Crystal & Space group & Functional & Remark & Highest-frequency Γ mode without LO–TO splitting [cm-1] \\
\hline
SSe2Zn3 & Cmc21, No. 36 & DFT (PBEsol) & without LO-TO splitting & 313 \\